## SiH3Cl adsorbed on Ni-precovered (15.6 nm⁻²) Si-terminated NiSi2(111), 1.15 nm² surface supercell
RPBE//rev-vdW-DF2 results
remark: the same calculation in rev-vdW-DF2 missed its lab check on clean surfaces; it binds differently on the clean surface
change in adsorption energy relative to the clean surface (positive = weaker binding): -1.03 eV

## CHN(CH)CHCHN on Co/Si-terminated CoSi2(110)
optB88-vdW//rev-vdW-DF2 results
remark: the same calculation in rev-vdW-DF2 missed its lab check
formation energy w.r.t. CH4(g) + NH3(g) + H2(g): 5.27 eV

## aqueous oxidation of Si(OSiH3)(OH)2-CH3 (low-k organosilicate cluster model) at its Si-C bond by HO2⁻, 1 M etchant, +3 explicit H2O, multi-step oxidation
ωB97M-V/SMD//B3LYP-D4 results
remark: this method missed its lab check; probably too high, as this functional overestimates saddles with a long O-O bond
free energy of activation ΔG_act (25 °C, max. rise from reactants or any prior minimum): 130.4 kJ mol⁻¹
log10 of the reaction rate per bond in 1/s from the Eyring equation at 25 °C with 1 M etchant: -10.1
log k_2 (Eyring, per bond, k_2 in M⁻¹ s⁻¹, 25 °C, infinite dilution): -8.1

## amorphous 5:1:3 indium-gallium-zinc oxide, Zn atom (neighbours O at 1.98, 2.02 and 2.04 Å; H at 1.70 Å; nearest metal Zn at 2.92 Å; 1.7 Å from the defect) at an O vacancy holding one H (charge +1; as H on metal; the missing O was bonded to 2 In and 2 Zn; nearest metals In at 1.9 Å, Zn at 2.0 Å, Zn at 2.4 Å, In at 2.6 Å and Ga at 3.5 Å)
HSE06 on r²SCAN geometries results
remark: such values missed their lab check; a learned potential made the glass
C_Q(⁶⁷Zn): -14.7 MHz
η_Q: 0.48

## RuCp2 adsorbed on Ge(110), with one H on each top Ge atom, coverage 0.74 × 10¹⁴ cm⁻², molecular state
HSE06-D3//r²SCAN+rVV10 results
remark: not checked against measurements
adsorption energy (negative if bound): -0.52 eV

## ZnInGaO4 in R3m, Pb on Zn's site, ordered model, charge +2
r²SCAN results
shortest Pb–O distance around Pb (×4): 2.08 Å
stretching force constant between lead and each of its 4 nearest oxygen atoms: 12.2 eV/Å²
distance between Pb and its 5th closest O neighbour: 2.37 Å
k_stretch(Pb–O) for the 5th nearest O: 1.6 eV/Å²

## amorphous Hf2Si2O5N2, reaction Hf-N + H2 → Hf-H + H-N of one molecule with one Hf-N bond, at one 2.05 Å bond picked for a low product, with the attacked Hf bonded to 3 N and 3 O, and the leaving N to 1 Si and 2 Hf at angles of 116° and 130° to the bond
r²SCAN+rVV10 results
remark: a learned potential made the glass
ZPVE contribution to the reactant-complex energy (w.r.t. the infinitely separated molecule and glass): 0.18 eV

## H elimination from adsorbed cyclo[CCCHCHCHCH] to cyclo[CCCCHCHCH]* and H* on the C54-TiSi2(131) surface terminated by both Si and Ti (axes a < b < c)
rev-vdW-DF2 results
C-H bond length in the transition state (breaking bond): 1.82 Å
imaginary frequency of the transition state (magnitude, rigid slab): 628 cm-1
net Bader charge of the adsorbate at the transition state: -2.52 e
zero-point energy contribution to the forward activation barrier: -0.18 eV

## amorphous SiOₓ with x = 1.75 (modelled as Si40O70), reaction Si-Si + HCl → Si-Cl + H-Si of one molecule with one Si-Si bond, at one 2.35 Å bond picked for a low transition state, with the attacked Si bonded to 3 O and 1 Si, and the leaving Si to 3 O and 1 Si at angles of 102°, 103° and 132° to the bond
r²SCAN on r²SCAN+rVV10 geometries results
remark: not checked against measurements; the glass is a bond-switching model
energy of the pre-reaction complex relative to the gas-phase molecule and the bare glass: -0.08 eV

## amorphous 1:4:1 indium-gallium-zinc oxide, O atom (bonded to 1 In and 2 Ga; 3.22 Å from the defect) at an O vacancy holding one H (charge -1; as H on metal; the missing O was bonded to 1 In, 1 Ga and 1 Zn; nearest metals Ga at 1.5 Å, In at 1.8 Å, Zn at 2.3 Å, In at 3.4 Å and Ga at 3.6 Å)
r²SCAN results
remark: not checked against measurements; a learned potential made the glass; metals trap two of the electrons, and in HSE06 such forms are almost never as stable as charge +1; without the cell's charged background, about 0.2 eV higher per unit of positive charge; with the core hole its sign may differ
initial-state ΔBE(O 1s) vs. the O mean in the defect-free film: -0.18 eV
O 1s binding energy shift in the initial-state approximation, relative to the same atom without the defect: -0.31 eV

## CH3C(CH3)C(CH3)CH3 adsorbed on Al/Ru-terminated RuAl(110)
RPBE//rev-vdW-DF2 results
remark: the same calculation in rev-vdW-DF2 missed its lab check
adsorption energy E_ads (negative = bound): 0.38 eV
energy of formation from CH4(g) and H2(g): 5.62 eV

## amorphous In-Ga-Zn oxide (In:Ga:Zn = 3:2:1), O atom (bonded to 2 In and 1 Ga; to 2 In and 2 Ga without the defect; 2.57 Å from the defect) at interstitial H (charge -1; as a hydroxyl; nearest metals Ga at 2.4 Å, In at 2.7 Å, Ga at 2.8 Å, Ga at 3.0 Å and Ga at 3.0 Å)
LAK on r²SCAN geometries results
remark: such values missed their lab check; a learned potential made the glass; metals trap two of the electrons, and in HSE06 such forms are almost never as stable as charge +1
¹⁷O quadrupole coupling constant (C_Q): 2.98 MHz

## ordered Hf0.5Zr0.5O2 in #7, Mg_Hf, polar orthorhombic phase, Hf and Zr in alternate (001) planes, charge -1, C1 symmetry, atom: the defect's Mg, with 7 O as neighbours
PBEsol at r²SCAN's lattice results
Einstein frequency along the stiffest axis (all other atoms fixed): 305 cm-1

## thermal ALD of Rh on Rh(211) using Rh(hfac)(CO)2 followed by HCOOH, doses: 10 Pa for 2 s then 100 Pa for 10 s, with 5 s purges, hfac: hexafluoroacetylacetonate
a mean-field microkinetic model on r²SCAN+rVV10//rev-vdW-DF2 (worse than guessing on published processes) results
remark: this model missed its lab check; every site acts as a step edge in the model; the precursor already loosens a ligand as it lands; the model has no sink for the precursor's carbon, so any that stays limits growth; the slab's lower magnetic state isn't used; no growth of Rh, with solid C favoured; that may be false, as this functional puts deposition too far uphill
net GPC (Rh, 100 °C): 0.0062 atoms/nm²
net GPC (Rh, 200 °C): 0.00 atoms/nm²

## CH3OH(ads) → CH3(ads) + OH(ads) on Ir(211) at an acac precoverage of 1.6 nm⁻², 1.82 nm² cell, acac: acetylacetonate
RPBE//rev-vdW-DF2 results
remark: the layer has a lower arrangement that the search missed; the barrier may be too high, as the path starts above the reactants' lowest state; the search may have missed a lower arrangement of the layer
activation energy (E_a) relative to the adsorbed reactant state: 1.61 eV
reverse barrier height, E_b,rev, from products at infinite separation on the surface: 2.50 eV
transition-state energy referenced to the vapour-phase reactant: 1.37 eV

## thermal ALD of Ni2Al3 on Al-terminated Ni2Al3(10-11) from Ni(PF3)4, then Al(CH3)3, then H2, doses: 10 Pa for 2 s then 100 Pa for 10 s then 100 Pa for 10 s, with 5 s purges
a mean-field microkinetic model on rev-vdW-DF2 (worse than guessing on published processes) results
remark: this model missed its lab check; saturation is unsure, as dense layers rebuild the surface; no growth of Ni2Al3, with solid C favoured; that may be false, as this functional puts deposition too far uphill
net GPC (Al, 200 °C): 0.00 atoms/nm²
net GPC (Ni, 200 °C): 0.00 atoms/nm²
net GPC (Al, 300 °C): 0.00 atoms/nm²
net GPC (Ni, 300 °C): 0.00 atoms/nm²

## ZB GaAs, Be_Ga-Te_As complex, charge state 0
r²SCAN results
average partial charge from Bader analysis of 3 arsenic atoms 2.9 Å away from the defect center: -0.94 e
average partial charge from Bader analysis of 3 gallium atoms 3.3 Å away from the defect center: 0.65 e
average partial charge from Bader analysis of 5 gallium atoms 4.1 Å away from the defect center: 0.67 e
average partial charge from Bader analysis of 3 gallium atoms 4.9 Å away from the defect center: 0.66 e
average partial charge from Bader analysis of 2 arsenic atoms 5.2 Å away from the defect center: -0.66 e

## diamond cubic Si, Sn_Si-N_i complex, μ_tot(q = +1) = 0 μB, μ_tot(q = 0) = 1 μB
HSE06 results
remark: such energies were too low in their lab check
E_em^vert (e⁻ capture, initial q = +1): 0.40 eV
vertical excitation energy from the defect level to the CBM, initial charge state 0: 0.63 eV
vertical emission energy for radiative capture of a hole by the defect in charge state 0: 0.51 eV
vertical absorption energy for exciting a valence band electron to the defect at charge +1: 0.74 eV

## cubic GaP in #216, Zn_i at the Ga core of the Lomer edge dislocation, Burgers vector 1/2⟨110⟩, line along ⟨110⟩, glide plane (001), core structure: 5/7 ring, one defect per 15.4 Å of line
r²SCAN results
remark: this method missed its lab check in Si; may be much too strong, as the cell's other dislocations add to the shear; the crystal between the cell's cores is strongly sheared
defect–dislocation interaction energy at E_F = E_g/2 above the VBM, attraction counted as positive, charge 0 at the core and +2 in bulk: 2.06 eV
dislocation binding energy of the defect with charge +2, positive if attractive: 1.74 eV
dislocation binding energy of the defect with charge +1, positive if attractive: 1.87 eV
dislocation binding energy of the defect with charge 0, positive if attractive: 2.12 eV

## a-In-Ga-Zn-O (In:Ga:Zn = 2:1:3) containing an O_i defect, at a site where it rests at charge 0 as a peroxide ion, with O bonded to Zn at 1.98 Å, Zn at 2.06 Å, Zn at 2.07 Å, and O bonded to Zn at 1.92 Å, In at 2.20 Å
HSE06 (relaxed in HSE06) results
remark: a learned potential made the glass; not checked against measurements, and a related check on crystals missed; the RPA puts such levels lower in energy; one site in one model
(0/2-) charge transition level below the CBM: 0.83 eV

## amorphous 2:3:1 indium-gallium-zinc oxide, O atom (bonded to 2 In and 1 Ga at 1.88 to 2.14 Å), defect-free quenched configuration #4
r²SCAN with semicore states results
remark: such values missed their lab check; a learned potential made the glass
¹⁷O quadrupole coupling constant (C_Q): 6.25 MHz

## vapor-phase ligand metathesis of GeH4 with SiH2I2 giving GeH3I and SiH3I
PW6B95-D3(BJ)//ωB97X-D3(BJ) results
remark: not checked against measurements
enthalpy of activation at 298 K (singlet pathway, from separated reactants): 163.2 kJ mol⁻¹

## a 3-layer stack of BN in Ab Bc Ab stacking, sites lettered from the bottom, anions in capitals
rev-vdW-DF2 results
remark: not checked against measurements; this method probably binds layers somewhat too strongly
E_b per interface: 20.81 meV/Å^2

## β-Si3N4(0001) with 6.0 Si-H and 6.0 NH per nm², one impact of a neutral 25 eV Ar atom, incident along the normal, on a line that passes 0.10 Å from H 0.6 Å above the top and 0.53 Å from N 0.2 Å below the top, slab at 0 K, depths below the host's highest atom, negative above it
r²SCAN molecular dynamics results
remark: one trajectory, not a mean
projectile's kinetic energy 1.2 fs into the simulation: 25.03 eV
projectile's kinetic energy 7.1 fs into the simulation: 24.95 eV
projectile's kinetic energy 13 fs into the simulation: 23.97 eV
projectile's kinetic energy 19.8 fs into the simulation: 17.63 eV
projectile's kinetic energy 26.2 fs into the simulation: 9.62 eV
projectile's kinetic energy 28.6 fs into the simulation: 7.24 eV